Sr2AlNbO6 [Fm-3m], Ga substituting for Nb, 1 in 4 by TASK => largest spin moment on one atom 0.189 μB